* bare Pt(111), C atom (in C5O5W; bonded to O and W; C-O 1.14 Å, C-W 2.05 Å) of the adsorbed product of the step W(CO)6 → W(CO)5* + CO*, coverage 0.94 per nm²: RPBE ΔSCF on r²SCAN+rVV10 geometries (remark: its lab check passed, but had no case like this; the program warned about the relaxation's electronic state; the product may have lower forms) C 1s binding energy (referenced to the Fermi level, calibrated to one measured line) 285.46 eV
* monoclinic ZrO2 [P21/c], Al on Zr's site next to Cl on O's site, charge -1, spin 1/2, on the O site with 3 Zr at a mean 2.09 Å, about C1 symmetry, nucleus: Cl with 1 Al at 2.33 Å and 2 Zr at 2.52 to 2.53 Å, part of the defect, 2.52 Å from the atom with the most spin: DD-PBE0 on HSE06 geometries ³⁵Cl nuclear quadrupole coupling constant e²qQ/h -15.4 MHz, spin-up minus spin-down electron count in the atom's Voronoi cell 0.010 electrons
* hydrolytic cleavage of the silicon–oxygen bond of the SiO2 model compound Si(OH)2F-OSiH3 by H2O in an aqueous medium, 4 further explicit waters, in pure water, associative path: LC-ωPBE-D3(BJ)/SMD//B3LYP-D4 (remark: this method missed its lab check) Gibbs free energy of the fourth transition state (Si-O bond cleavage) relative to the separated reactants at 25 °C 56.5 kJ mol⁻¹, ΔG of the product complex vs. separated reactants (25 °C) 30.0 kJ mol⁻¹
* cubic InP [F-43m], vacancy–S complex (V_In–S_P), charge 0, spin 1, about Cs symmetry, nucleus: P with 3 In at 2.55 to 2.56 Å, with the most spin, mean of 2 alike: PBEsol on HSE06 geometries (remark: the ground state is unsure) spin-up minus spin-down electron count in the atom's Voronoi cell 0.596 electrons
* monoclinic HfO2, vacancy–S complex (V_O–S_O), charge -1, spin 1/2, on the O site with 3 Hf at a mean 2.08 Å and the O site with 3 Hf at a mean 2.08 Å, about C1 symmetry, nucleus: Hf with 7 O at 2.05 to 2.24 Å, 3.38 Å from the atom with the most spin: r²SCAN on HSE06 geometries (remark: hardly checked against measurements for such a metal; this charge is never the stable one; the orbital term is left out, and may be large; the isotropic part lacks core polarization) ¹⁷⁷Hf Fermi contact hyperfine interaction 13.2 MHz, dipolar ¹⁷⁷Hf hyperfine coupling constant T (A∥ = a_iso + 2T) 0.48 MHz
* hexagonal La2O3, Zr–Y complex (Zr_La–Y_La), charge 0, spin 1/2, about Cs symmetry, nucleus: Zr with 5 O at 2.06 to 2.13 Å, part of the defect and with the most spin: r²SCAN on HSE06 geometries (remark: this charge is never the stable one; the sign means little, as η is near 1) CQ(⁹¹Zr) -49.4 MHz
* HCOOH* → HCOO* + H* on Mo(110) precovered with 3.6 PF3/nm², 1.12 nm² cell: harmonic transition-state theory on rev-vdW-DF2 (remark: this method missed its lab check on clean surfaces' barriers; any barrier to entering the layer is left out) log10(reaction probability per collision from the gas) at 300 °C, site blocking by the layer ignored 0.0
* gas-phase silylation Ir(Me-amd)(CO)2 + Si2H6 → Ir(SiH3)(CO)2 + SiH3N(C(CH3)(NCH3))(CH3), Me-amd: N,N'-dimethylacetamidinate: ωB97X-D3(BJ) reacting Ir-N bond length in reactant 1 2.08 Å, Mayer bond order of the reacting Ir-N bond in the first reactant 1.02, Hirshfeld stockholder charge of the first reactant's iridium atom 0.06 e, r_Si–Si (reacting bond, reactant 2) 2.33 Å, Si-Si Mayer bond order (reacting bond, second reactant) 0.95, Hirshfeld atomic charge of Si at the reaction center in reactant 2 0.2 e
* MgZnSe2 [P-4m2], Y atom occupying a Mg lattice site, an ordered alloy: DD-RSH-CAM minimum Y–Se interatomic distance in charge state +1 2.69 Å, off-centre displacement of the Y atom at charge +1 0.02 Å, minimum Y–Se interatomic distance in charge state -1 2.71 Å, off-centre displacement of the Y atom at charge -1 0.34 Å
* gas-phase reaction Hf(MeCp)2(CH3)2 + SiF(OH)(OSiH3)2 → Hf(OSiF(OSiH3)2)(MeCp)(CH3)2 + MeCpH, second reactant: a molecular model of a silanol beside a fluoride; surface modeled: silica; MeCpH: 1-methylcyclopentadiene: PW6B95-D3(BJ)//ωB97X-D3(BJ) (remark: not checked against measurements; part of the path wasn't followed, so the barrier may be higher) activation enthalpy at 298 K relative to the separated reactants on the singlet surface 50.1 kJ mol⁻¹
* Si [Fd-3m], undissociated screw dislocation with interstitial Hf at its core,, Burgers vector 1/2⟨110⟩, line along ⟨110⟩, core structure: glide set, reconstructed with a double period, one defect per 15.4 Å of line: r²SCAN distance between Hf and its closest neighboring atom at the core, charge 0 2.60 Å, Loewdin partial charge of the hafnium atom at the dislocation core, for overall defect charge 0 0.42 e, lowest-energy site to core center distance (q = 0) 1.8 Å, percentage excess in Voronoi volume, in the pristine core, at its preferred site in charge state 0 2.9 %
* initially bare Si0.5Ge0.5(100), with buckled dimers (p(2×2)), after adsorbing 9.8 Br per nm², reaction HBr(g) → Br(surface) + 1/2 H2(g), 1.23 nm² cell: HSE06//r²SCAN+rVV10 (remark: r2SCAN+rVV10 missed its lab check on metals; a rebuilt layer, which a real surface needn't reach; one random arrangement of the alloy) coverage-averaged reaction energy, 0 → this coverage -1.02 eV
* amorphous In-Ga-Zn-O (In:Ga:Zn = 5:1:3), Ga atom (bonded to 4 O; 2.78 Å from the defect) at interstitial H (charge -1; as a hydroxyl; nearest metals Zn at 2.3 Å, Zn at 2.4 Å, In at 2.5 Å, Zn at 2.7 Å and Ga at 2.8 Å): HSE06 on r²SCAN geometries (remark: such values missed their lab check; a learned potential made the glass; the structure isn't a minimum in HSE06; it may ionize in a larger cell; metals trap two of the electrons, and in HSE06 such forms are almost never as stable as charge +1; includes a lasting rearrangement of the glass) quadrupole interaction constant C_Q of the ⁷¹Ga nucleus 8.3 MHz
* ScAl7N8 [Cm], Ir atom occupying a Sc lattice site, an ordered alloy: G₀W₀@r²SCAN + r²SCAN relaxation energies (remark: spin-orbit coupling matters here, and is left out; less sure for a partly filled d or f shell; a charge may not be stable; an unsure finite-size correction; the host's gap may be too narrow; not converged with the cell's size; not checked against measurements) transition level ε(4-/3-) measured from the VBM 5.66 eV
* N on O's site with added H near the interface of amorphous SiO2 on β-Ga2O3(-201), 3.1 Å into the β-Ga2O3 from interface 1: TASK (remark: one site in one model; shallow levels aren't counted; the passivant doesn't stay bonded at the defect) stable charge with the Fermi level at the VBM of β-Ga2O3 2 e, stable charge state q for EF at conduction-band minimum of β-Ga2O3 0.00 e
* InGaZnO4 (amorphous, quench rate = 270 K/ps), O atom (bonded to 2 Ga and 2 Zn; 3.54 Å from the defect) at an O vacancy with one H 3.0 Å away (charge -1; as H on metal; the missing O was bonded to 1 In, 1 Ga and 1 Zn; the metals nearest to the vacant site are Zn at 1.6 Å, In at 2.0 Å, Ga at 2.5 Å, Zn at 3.1 Å and Zn at 3.5 Å): r²SCAN (remark: such values missed their lab check; a learned potential made the glass; it may ionize in a larger cell; metals trap two of the electrons, and in HSE06 such forms are almost never as stable as charge +1; includes a lasting rearrangement of the glass) nuclear quadrupole coupling constant C_Q of ¹⁷O -2.47 MHz, electric field gradient asymmetry parameter 0.86